Calculated properties

At the DFT (r2SCAN) level, hexagonal VAlB4 [P6/mmm, #191] shows a bulk modulus of 222 GPa.